Computed values

Compound & Symmetry & System & Functional & Result \\
\hline
Mg3N2 & R-3c & at 600 K & r2SCAN meta-GGA & median free path (heat carriers) 14 nm; median speed (heat carriers) 4.9 km/s; median lifetime (heat carriers) 2.6 ps \\
BaSrSn & Pnma & electrons & HSE06+SOC & Seebeck coefficient at 300 K (doping 1e+18 per cm³) -392 μV/K; Seebeck coefficient at 300 K (doping 1e+19 per cm³) -207 μV/K; Seebeck coefficient at 300 K (doping 1e+20 per cm³) -85 μV/K; Seebeck coefficient at 300 K (doping 1e+21 per cm³) -26 μV/K \\